bare W(110), MoCl5 adsorbed on a full inhibitor layer of (dimethylamino)dimethyl(3,3,3-trifluoropropyl)silane (bound by SiMe2(C2H4CF3)(NMe2) → SiC6H13NF3* + CH3*; 1.3 per nm²), 1.48 nm² cell by rev-vdW-DF2//r²SCAN+rVV10 (remark: not checked against measurements; the inhibitors move aside, over an unknown barrier) -> adsorption energy for molecular (undissociated) adsorption, negative if favourable -5.37 eV
a-SiO2 (4.1 OH/nm²), dicarbonyl(cyclopentadienyl)(ethyl)ruthenium adsorbed on a full inhibitor layer of acetic acid (bound by AcOH + OH* → C2H3O2* + H2O; 3.4 per nm²), less one molecule per cell,, 1.45 nm² cell by ωB97M-V//r²SCAN+rVV10 (remark: not checked against measurements; one patch of a glass that a learned potential made; the slab has a lower form) -> adsorption energy for molecular (undissociated) adsorption, negative if favourable -0.80 eV
hydroxylated m-HfO2(-111) (2.3 terminal OH/nm², 2.3 bridging OH/nm²), tricarbonyl(trimethylenemethane)ruthenium adsorbed, 1.31 nm² cell by ωB97M-V//r²SCAN+rVV10 (remark: not checked against measurements) -> adsorption energy for molecular (undissociated) adsorption, negative if favourable -0.95 eV
amorphous Si3N4 surface with 4.3 NH2 nm⁻² and 4.3 NH nm⁻², H2O adsorbed on a full inhibitor layer of butanoic acid (bound by nPrCOOH + NH2* → C4H7O2* + NH3; 4.3 per nm²), 1.16 nm² cell by r²SCAN+rVV10 (remark: this method missed its lab check on layers' densities and losses; one patch of a glass that a learned potential made; the slab has a lower form) -> adsorption energy for molecular (undissociated) adsorption, negative if favourable -0.70 eV
bare TiN(100), H2 adsorbed on a full inhibitor layer of ethanethiol (bound by EtSH → C2H5S* + ½ H2; 5.0 per nm²), 1.78 nm² cell by r²SCAN+rVV10 (remark: this method missed its lab check on layers' densities and losses) -> adsorption energy for molecular (undissociated) adsorption, negative if favourable -0.10 eV
amorphous MoO3 with 4.1 × 10¹⁴ OH/cm² (model of Mo native oxide), tetrakis(dimethylamido)hafnium adsorbed on a full inhibitor layer of pyridine (bound by pyridine → C5H4N* + H*; 2.0 per nm²), less one molecule per cell,, 1.46 nm² cell by HSE06-D3(BJ)//r²SCAN+rVV10 (remark: not checked against measurements; one patch of a glass that a learned potential made) -> adsorption energy for molecular (undissociated) adsorption, negative if favourable -0.91 eV
Mo(110) with a (2×1) overlayer of 0.5 ML O in threefold hollow sites, tetrakis(dimethylamido)hafnium adsorbed on a full inhibitor layer of (dimethylamino)trimethylsilane (bound by SiMe3(NMe2) → SiC3H9* + C2H6N*; 1.1 per nm²), less one molecule per cell,, 1.82 nm² cell by rev-vdW-DF2//r²SCAN+rVV10 (remark: not checked against measurements) -> adsorption energy for molecular (undissociated) adsorption, negative if favourable -2.66 eV
bare WC(0001), ending in W, tricarbonyl(trimethylenemethane)ruthenium adsorbed on a full inhibitor layer of (dimethylamino)trimethylsilane (bound by SiMe3(NMe2) → SiC4H12N* + CH3*; 1.1 per nm²), 0.88 nm² cell by r²SCAN+rVV10 (remark: not checked against measurements) -> adsorption energy for molecular (undissociated) adsorption, negative if favourable -3.58 eV
bare Ru(10-10), HfCl4 adsorbed on a full inhibitor layer of (dimethylamino)trimethylsilane (bound by SiMe3(NMe2) → SiC5H14N* + ½ H2; 2.2 per nm²), 0.92 nm² cell by optB88-vdW//r²SCAN+rVV10 (remark: not checked against measurements; it binds more strongly between the inhibitors; its electronic state is in doubt; r2SCAN+rVV10's magnetism here may be an artefact) -> adsorption energy for molecular (undissociated) adsorption, negative if favourable -0.92 eV
clean NiAl(110) surface, methoxo(methyl)bis(methylcyclopentadienyl)hafnium adsorbed, 0.92 nm² cell by r²SCAN+rVV10 (remark: not checked against measurements) -> adsorption energy for molecular (undissociated) adsorption, negative if favourable -1.17 eV
bare Cu(111), tricarbonyl(trimethylenemethane)ruthenium adsorbed on a full inhibitor layer of 1-hexene (bound by BuCHCH2 → C6H11* + ½ H2; 2.7 per nm²), 1.48 nm² cell by rev-vdW-DF2//r²SCAN+rVV10 (remark: not checked against measurements) -> adsorption energy for molecular (undissociated) adsorption, negative if favourable -0.63 eV
distorted bare cubic TaN(100) surface, tricarbonyl(1,3-cyclohexadiene)ruthenium adsorbed, 1.54 nm² cell by rev-vdW-DF2//r²SCAN+rVV10 (remark: not checked against measurements; a structure isn't fully relaxed; its electronic state is in doubt; the ideal slab's distortion is peculiar to this cell) -> adsorption energy for molecular (undissociated) adsorption, negative if favourable -2.74 eV
model native oxide of W: a-WO3, 4.1 OH nm⁻², MoCl5 adsorbed on a full inhibitor layer of trimethoxy(propyl)silane (bound by Si(nPr)(OMe)3 + H* → SiC5H13O2* + CH4O; 2.0 per nm²), less one molecule per cell,, 1.46 nm² cell by HSE06-D3(BJ)//r²SCAN+rVV10 (remark: not checked against measurements; one patch of a glass that a learned potential made) -> adsorption energy for molecular (undissociated) adsorption, negative if favourable -1.07 eV
a-InGaZnO4 (6.9 OH/nm²), bis(ethylbenzene)molybdenum adsorbed, 1.16 nm² cell by rev-vdW-DF2//r²SCAN+rVV10 (remark: not checked against measurements; an electron probably moves on adsorption; one patch of a glass that a learned potential made; the slab has a lower form) -> adsorption energy for molecular (undissociated) adsorption, negative if favourable -1.25 eV
hydroxylated wurtzite ZnO(0001) (5.6 bridging OH/nm²), MoCl5 adsorbed on a full inhibitor layer of (dimethylamino)trimethylsilane (bound by SiMe3(NMe2) + H* → SiC3H9* + C2H7N; 2.8 per nm²), 1.44 nm² cell by r²SCAN+rVV10 (remark: not checked against measurements; the polar slab has an unscreened field) -> adsorption energy for molecular (undissociated) adsorption, negative if favourable -0.48 eV
bare Ir(111) slab, HfCl4 adsorbed on a full inhibitor layer of (dimethylamino)trimethylsilane (bound by SiMe3(NMe2) → SiC5H14N* + ½ H2; 1.9 per nm²), less one molecule per cell,, 1.59 nm² cell by r²SCAN+rVV10 (remark: not checked against measurements) -> adsorption energy for molecular (undissociated) adsorption, negative if favourable -2.57 eV
a-Al2O3 (7.2 OH/nm²), MoO2Cl2 adsorbed on a full inhibitor layer of (dimethylamino)dimethyl(3,3,3-trifluoropropyl)silane (bound by SiMe2(C2H4CF3)(NMe2) + H* → SiC5H10F3* + C2H7N; 1.8 per nm²), 1.11 nm² cell by r²SCAN+rVV10 (remark: not checked against measurements; one patch of a glass that a learned potential made; the slab has a lower form) -> adsorption energy for molecular (undissociated) adsorption, negative if favourable -0.45 eV
bare Rh(111) slab, MoCl5 adsorbed on a full inhibitor layer of butanethiol (bound by BuSH → C4H9S* + ½ H2; 7.0 per nm²), 0.99 nm² cell by rev-vdW-DF2//r²SCAN+rVV10 (remark: not checked against measurements; its electronic state is in doubt; r2SCAN+rVV10's magnetism here may be an artefact; the adsorbed precursor is ionized, so this holds only at about one per cell) -> adsorption energy for molecular (undissociated) adsorption, negative if favourable -0.90 eV
bare Co(0001) slab, bis(cyclopentadienyl)ruthenium adsorbed, 0.84 nm² cell by RPBE//r²SCAN+rVV10 (remark: not checked against measurements; crowded by its periodic images; the adsorbed molecule has a nearly broken bond) -> adsorption energy for molecular (undissociated) adsorption, negative if favourable 1.04 eV
dimerized (100) face of Si0.5Ge0.5 (2×1 reconstruction, every dimer atom singly H-terminated), RuO4 adsorbed, 1.22 nm² cell by optB88-vdW//r²SCAN+rVV10 (remark: not checked against measurements; a lower, reacted state exists; one random arrangement of the alloy) -> adsorption energy for molecular (undissociated) adsorption, negative if favourable -0.51 eV
disordered RuO2 layer on Ru(0001), with 3.8 OH per nm² (a model of ruthenium's native oxide), carrying the product of O-H* + RuO4 → O-RuO3(OH)*, H2 adsorbed, 1.57 nm² cell by RPBE//r²SCAN+rVV10 (remark: not checked against measurements; its electronic state is in doubt; one patch of a glass that a learned potential made; the reference surface relaxed to a lower form) -> adsorption energy for molecular (undissociated) adsorption, negative if favourable 0.39 eV
hydroxylated monoclinic ZrO2(-111), with 4.5 bridging OH per nm², carrying the product of O-H* + Ru(PhEt)(Et-chd) → O-Ru(PhEt)(Et-chd·H)*, H2 adsorbed, 1.33 nm² cell by HSE06-D3(BJ)//r²SCAN+rVV10 (remark: not checked against measurements) -> adsorption energy for molecular (undissociated) adsorption, negative if favourable -0.23 eV
wurtzite CoO(0001) with 5.7 bridging OH per nm² (a model of cobalt's native oxide), carrying the product of Ru(EtCp)2 → C14H17Ru* + H* (by C-H scission, and then H2O leaves to the gas, taking the surface's OH with it), H2 adsorbed, 1.40 nm² cell by HSE06-D3(BJ)//r²SCAN+rVV10 (remark: not checked against measurements; the precursor's own reaction is doubtful) -> adsorption energy for molecular (undissociated) adsorption, negative if favourable -0.12 eV
hydroxylated rutile SnO2(110) with terminal and bridging OH at 4.7 and 4.7 per nm² respectively, tetrakis(dimethylamido)hafnium adsorbed on a full inhibitor layer of (dimethylamino)trimethylsilane (bound by SiMe3(NMe2) + H* → SiC3H9* + C2H7N; 2.3 per nm²), less one molecule per cell,, 1.29 nm² cell by r²SCAN+rVV10 (remark: not checked against measurements; sensitive to the slab's thickness) -> adsorption energy for molecular (undissociated) adsorption, negative if favourable -1.10 eV
bare Pt(111) slab, tricarbonyl(trimethylenemethane)ruthenium adsorbed on a full inhibitor layer of acetic acid (bound by AcOH → C2H3O2* + ½ H2; 7.2 per nm²), less one molecule per cell,, 1.67 nm² cell by rev-vdW-DF2//r²SCAN+rVV10 (remark: not checked against measurements) -> adsorption energy for molecular (undissociated) adsorption, negative if favourable -0.42 eV
bare C54 TiSi2(001) surface, tetrakis(dimethylamido)hafnium adsorbed on a full inhibitor layer of ethanol (bound by EtOH → C2H5O* + H*; 5.1 per nm²), less one molecule per cell,, 1.57 nm² cell by optB88-vdW//r²SCAN+rVV10 (remark: not checked against measurements; the slab has a lower form) -> adsorption energy for molecular (undissociated) adsorption, negative if favourable -1.05 eV